Calculated properties

1. NaVS₂ in R3m, -2% uniaxial strain along [11-20]: r²SCAN (remark: not the ground state) electron spin polarization in an energy window around EF 100 %
2. antiperovskite Ca₃SnO: r²SCAN unit-cell parameter a 4.826 Å, crystallographic density Dx 3.765 g/cc, mean nearest-neighbour (NN) spacing 2.613 Å, shortest O–neighbor distance in the first coordination shell 2.413 Å, longest center-to-vertex distance in the O coordination polyhedron 2.413 Å; vs measured: a = 4.834 Å (antiperovskite)
3. ordered CsTe₀.₇₅Se₀.₂₅ in Pm: HSE calculated E_gap 1.9 eV
4. Nb₅Ni in Cmmm: r²SCAN N(E) within ~0.2 eV of EF 0.952 states/eV per atom
5. MgZrCoIn in F-43m, on the lattice of MgZrIrIn: optB86b-vdW (remark: doubtful) single-crystal elastic constant C11 113.0 GPa, single-crystal elastic constant C12 71.22 GPa, maximum spin magnetic moment on a single atom 0.000 μB
6. C₈H₇BrO₂ in P1̄, -2% biaxial strain in the (001) plane: HSE06+D3(BJ) (remark: doubtful) directional harmonic mean hole mass ⟨1/mh*⟩⁻¹ 2.667 m0
7. Sr₂CuFeO₃S in P4/nmm: GGA-PBEsol ΔEf -1.9 eV per atom
8. Sr₂ZrO₂S₂ in I4/mmm: r²SCAN directional harmonic mean hole mass ⟨1/mh*⟩⁻¹ 0.542 m0, median of the optical transition energies 7.046 eV
9. IrAsTe in Pca2₁, -2.25% uniaxial strain along [010], other dimensions held: GGA-PBEsol directional harmonic mean hole mass ⟨1/mh*⟩⁻¹ 0.326 m0, median of the optical transition energies 3.465 eV, strain energy per atom 10.39 meV atom⁻¹, uniaxial normal stress (compression negative) -7.680 GPa
10. RuPtPdCu in F4̄3m, on the lattice of FePtPdCu: LDA net spin moment 0.3 Bohr magnetons per atom
11. Cd4HgO5 in C2/m, +2.4% biaxial strain in the (001) plane: SevenNet-0 (machine-learned potential) cell volume per atom 14 A^3/atom
12. TaPCl in Cm, +2% biaxial strain in the (001) plane: rev-vdW-DF2 N(E) within ~0.2 eV of EF 0.347 states/eV per atom, strain energy per atom 6.388 meV atom⁻¹, average in-plane normal stress (+ tensile, − compressive) 2.871 GPa